First-principles data

According to DFT-PBE, orthorhombic HfGe2TaO8 (C222) has a formation energy per atom of -2.28 eV per atom.

At the SevenNet-l3i5 (machine-learned potential) level, tetragonal Sr5Cd4Al (P4/mmm) shows a formation energy per atom of -0.29 eV per atom.

According to WC, CoPtNi2 (P4mm) (remark: doubtful: it includes the strain energy of another functional's geometry) has a formation energy per atom of 0.00 eV per atom.

At the DFT-PBE level, Ca2ZrTiO6 (P4/mmm) (remark: doubtful: it includes the strain energy of another functional's geometry) shows a formation energy per atom of -3.08 eV per atom.

According to vdW-DF-C09, orthorhombic HfTi3N4 (Cmmm) has a formation energy per atom of -2.23 eV per atom.

According to PET-OMat-S (machine-learned potential), monoclinic MoCrC2Te2 (P2/m) has a formation energy per atom of 0.74 eV per atom.

According to r2SCAN+rVV10, tetragonal MnMg2S3 (I-4m2) (remark: doubtful: it includes the strain energy of another functional's geometry) has a formation energy per atom of -1.52 eV per atom.

At the DFT-PBE level, orthorhombic WMoCSi (Pmm2) shows a formation energy per atom of 0.02 eV per atom.

According to DFT-r2SCAN, trigonal Sn2SeTe3 (P3m1) (remark: doubtful: it includes the strain energy of another functional's geometry) has a formation energy per atom of -0.02 eV per atom.

According to DFT (LDA), tetragonal TaZrC2 (P4/mmm) has a formation energy per atom of -0.84 eV per atom.

At the DFT (LDA) level, cubic La2RuTiO6 (Fm-3m) shows a formation energy per atom of -3.13 eV per atom.

According to SCAN, SnBrCl (P4/nmm) (remark: doubtful: it includes the strain energy of another functional's geometry) has a formation energy per atom of -0.93 eV per atom.

At the DFT-PBE level, HfZr2SiO8 (I-4) (remark: doubtful: it includes the strain energy of another functional's geometry) shows a formation energy per atom of -3.25 eV per atom.

According to DFT-PBEsol, hexagonal NiAuCu2In2 (P-6m2) (remark: doubtful: it includes the strain energy of another functional's geometry) has a formation energy per atom of 0.05 eV per atom.

At the DFT-PBEsol level, rhombohedral Ta2RuNiSi2 (R-3m) shows a formation energy per atom of -0.13 eV per atom.

At the DFT-PBE level, tetragonal LaAgTi2O6 (P4/mmm) shows a formation energy per atom of -2.74 eV per atom.

At the revTPSS level, monoclinic Pb4GeSn3 (P2) shows a formation energy per atom of 0.27 eV per atom.

At the PET-OMat-S (machine-learned potential) level, trigonal LiAuCl2 (P3m1) shows a formation energy per atom of -0.98 eV per atom.

According to DFT-PBE, TaVO5 (Pm) (remark: doubtful: it includes the strain energy of another functional's geometry) has a formation energy per atom of -2.41 eV per atom.

At the DFT (LDA) level, monoclinic GaAsS2Se2 (Pm) (remark: doubtful: it includes the strain energy of another functional's geometry) shows a formation energy per atom of -0.18 eV per atom.

According to PET-OMat-S (machine-learned potential), Ta3CN2 (Amm2) has a formation energy per atom of -0.91 eV per atom.

At the revPBE level, orthorhombic MnCoB2 (Pmn2_1) (remark: doubtful: it includes the strain energy of another functional's geometry) shows a formation energy per atom of -0.37 eV per atom.

At the PW91 level, trigonal Ge5Si7 (P3m1) shows a formation energy per atom of 0.04 eV per atom.

According to DFT-PBE, rhombohedral LuGaAl2O6 (R3) has a formation energy per atom of -2.76 eV per atom.

At the DFT (LDA) level, cubic HfSiO4 (hafnium silicate) (F-43m) shows a formation energy per atom of -3.36 eV per atom. Experiment gives HfSiO4 (hafnon (zircon structure), I41/amd) a formation enthalpy of -2050.6 kJ/mol (298 K, drop solution calorimetry).

According to DFT-PBEsol, tetragonal LuTaO4 (lutetium tantalate) (I4_1/amd) has a formation energy per atom of -3.23 eV per atom.

According to DFT-PBE, rhombohedral SnSi4Ge5 (R3m) (remark: doubtful: it includes the strain energy of another functional's geometry) has a formation energy per atom of 0.09 eV per atom.

At the DFT-PBE level, orthorhombic TiHf2VO8 (Pmmm) (remark: doubtful: it includes the strain energy of another functional's geometry) shows a formation energy per atom of -3.07 eV per atom.

At the SevenNet-l3i5 (machine-learned potential) level, NiAs-type NiBi (P63/mmc) shows a formation energy per atom of -0.03 eV per atom. Experimentally, it has a formation enthalpy of -7.8 kJ/mol, or -0.0404 eV/atom.

At the DFT-PBE level, monoclinic Ba2LaTaO6 (C2/m) shows a formation energy per atom of -3.10 eV per atom.

According to MACE-MPA-0 (machine-learned potential), tetragonal Sr2HfSnO6 (P4/mcc) has a formation energy per atom of -2.96 eV per atom.

According to DFT-PBEsol, tetragonal Cs3Na2Br5 (I4/mmm) has a formation energy per atom of -1.71 eV per atom.